Simulation summary

ωB97M-V//ωB97X-D3(BJ) predicts that loss of H⁺ from gas-phase FeH(CO)3⁺ leaving neutral Fe(CO)3 (remark: not checked against measurements; far from the other functionals) has a 0 K dissociation energy of 8.66 eV. transition-state theory on HSE06-D3(BJ)//r2SCAN+rVV10 predicts that the reaction [C6H4N3]* + Ru(EtCp)2 → EtCp* + [C6H4N3]Ru(EtCp) (Ru(EtCp)2 = bis(ethylcyclopentadienyl)ruthenium) at a full inhibitor layer of benzotriazole (bound by benzotriazole + NH2* → C6H4N3* + NH3; 3.4 per nm²), less one molecule per cell, on amorphous Si3N4 with 4.3 NH2 and 4.3 NH per nm² (1.16 nm² cell, gas at 10 Pa) (remark: not checked against measurements; from a constrained structure, not a true saddle; its edge-sharing tetrahedra may be unusually reactive; one patch of a glass that a learned potential made; the final products' energy is unknown; the slab has a lower form; with estimated vibrations) has a common logarithm of the net per-site reaction rate in s⁻¹ at 150 °C, competition from other reactions ignored of -55.6, a common logarithm of the net per-site reaction rate in s⁻¹ at 250 °C, competition from other reactions ignored of -45.3 and a common logarithm of the net per-site reaction rate in s⁻¹ at 350 °C, competition from other reactions ignored of -38.2. DFT-r2SCAN predicts that slip by [100] on (010) in TiAl3 [I4/mmm] (between atomic planes 1.91 Å apart) has a slip vector magnitude of 3.825 Å. optB88-vdW//r2SCAN+rVV10 predicts that the reaction O-H* + IMe → O* and (IMe·H)* (IMe = 1,3-dimethylimidazol-2-ylidene) on amorphous Al2O3 with 7.2 OH per nm² (1.11 nm² cell) (remark: not checked against measurements; one patch of a glass that a learned potential made; the slab has a lower form) has a ΔE, separated reactants → adsorbed products of -1.97 eV. HSE06 ΔSCF predicts that an O atom (bonded to 3 Al at 1.75 to 1.81 Å; 1.8 Å into the amorphous Al2O3 from the interface) in a stack of a-Al2O3 on a-SiO2 (remark: atoms' shifts narrowly missed their lab check; one small model of the interface) has an oxygen 1s binding energy minus its average over the interior of the amorphous Al2O3 layer of 0.51 eV. r2SCAN+rVV10 gives the Cl interstitial (Cl(i)) in arsenic selenide [C2/m] a chlorine Bader net charge at a total defect charge of +1 of -0.36 e and a chlorine Bader net charge at a total defect charge of -1 of -0.61 e. scalar-relativistic LDA predicts that an isolated pair of neutral He and Cr atoms (lowest electronic state found, relative to the separate atoms) (remark: not checked against measurements) has an interaction energy ΔE_int at 0.05 Å of 9665.1 eV, an interaction energy ΔE_int at 0.07 Å of 6128.0 eV, an interaction energy ΔE_int at 0.1 Å of 3632.5 eV, an interaction energy ΔE_int at 0.125 Å of 2565.4 eV, an interaction energy ΔE_int at 0.15 Å of 1907.0 eV and an interaction energy ΔE_int at 0.2 Å of 1152.0 eV. r2SCAN+rVV10 on r2SCAN geometries gives an extra In atom in amorphous Ta2O5 (charge +1, Fermi level at mid-gap, mean over cells' lowest sites) (remark: not checked against measurements; a learned potential made the glass) a dissolution energy relative to bulk In of -0.76 eV and a solution energy (atomic In reference) of -3.40 eV. r2SCAN-D4//ωB97X-D3(BJ) predicts that Al(CH3)3 + SiF2 → Al(SiF2CH3)(CH3)2 (insertion, gas phase) has a 298 K reaction enthalpy of -149.2 kJ mol⁻¹. a collision-limit estimate on ωB97M(2)//PBE0-D3(BJ) predicts that the gas-phase reaction HfH(NMe2)3 → Hf(NMe2)3 + H (remark: not checked against measurements) has a log10 of the upper-bound first-order rate constant (s⁻¹) in the high-pressure limit at 200 °C of -21.8, a log10 of the upper-bound first-order rate constant (s⁻¹) in the high-pressure limit at 300 °C of -15.1 and a log10 of the upper-bound first-order rate constant (s⁻¹) in the high-pressure limit at 400 °C of -10.4. PBE0-D3(BJ)/SMD//B3LYP-D4 with no outer waters gives the aqueous equilibrium [NbO(O2)(OH)2(H2O)2]⁻ + H2O2 ⇌ [NbO(O2)2(H2O)2]⁻ + 2 H2O (ligand, in any protonation state: peroxide) (remark: not checked against measurements, and ωB97M-V/SMD's mean absolute error on binding constants is 8.1 log units) a base-10 logarithm of the equilibrium constant at 25 °C of 5.6. B3LYP-D4/C-PCM with no outer waters gives the monocation [Cd(C2H4NO2)(H2O)4]⁺ in water solution (octahedral, singlet, ligand bound by 1 amine N and 1 carboxyl O; ligand, in any protonation state: glycinate) an O-H bond distance (most positive H) of 0.971 Å, a zero-point energy correction of 432.2 kJ mol⁻¹ and a coordination number of cadmium of 6. ωB97M-V/C-PCM//B3LYP-D4 predicts that the Si–N bond-breaking reaction of SiF3-N(SiH3)2 (a cluster representing silicon nitride) with F⁻ and NH4⁺ in water (explicit solvation by 3 extra waters, 1 molar etchant in preassociated form, associative channel) (remark: this method missed its lab check; ωB97M-V's Si-N barriers are far below those from measured etch rates) has an activation free energy at 25 °C (largest rise from the reactants or any earlier minimum) of 40.3 kJ mol⁻¹ and a log10 of the pseudo-first-order Eyring rate constant per bond in s⁻¹ at 25 °C and 1 mol/L preassociated etchant of 5.7. PBEsol on HSE06 geometries gives a N antisite on the Al site (N(Al)) in aluminum nitride (charge +3, spin 1/2, about Cs symmetry, nucleus: Al with 4 N at 1.88 to 1.91 Å, 3.37 Å from the atom with the most spin) an e²qQ/h of ²⁷Al of 2.16 MHz and a spin density integrated over the atom's Voronoi cell of 0.000 electrons. DFT-r2SCAN predicts that 4H-SiC (P63mc) with Al on 6.25% of the Si sites (3.0×10²¹ cm⁻³) (periodic array of neutral dopants, site beside 4 C (hexagonal), at the undoped r2SCAN lattice, site symmetry 3m, no spin-orbit coupling) (remark: not checked against measurements; another form is close in energy, and other methods may prefer it) has a doping shift ΔEv of the lowest-energy component of the split VB edge of -0.363 eV, a weight of the lowest split VBM level in the spectral function of 21 %, a doping-induced shift of the second-lowest VBM-derived level of 0.218 eV and a spectral weight carried by the second-lowest component of the split valence band maximum of 78 %. ωB97X-D3(BJ) predicts that the gas-phase reaction CH3CH2SH + Si(OH)(OSiH3)3 → H2O + Si(OSiH3)3(SCH2CH3) (second reactant: a molecular model of a lone silanol; surface modeled: silica) has an entropy of reaction at 298 K and 1 bar of -47.7 J/(mol K) and a zero-point vibrational energy contribution to the heat of reaction of 2.1 kJ mol⁻¹.